DFT results

According to LDA, the (11-20) surface of AgInS2 (P3m1) (4.1 Å film) has an electron affinity of 4.17 eV.
According to HSE06, a (1 1 0)-oriented ZnTe surface (slab thickness = 17.2 Å) has an electron affinity of 3.09 eV. In the lab, ZnTe (cubic, F-43m) shows an electron affinity of 3.5 eV.